First-principles data

- lanthanum germanide (LaGe5) in #71, neutral missing La atom (VLa), 24-atom simulation cell: PBEsol density of states within about 0.4 eV of the Fermi energy 0.450 states/eV per atom
- Sc5ZrRh6 in Cmmm: r2SCAN density of states within about 0.4 eV of the Fermi energy 0.474 states/eV per atom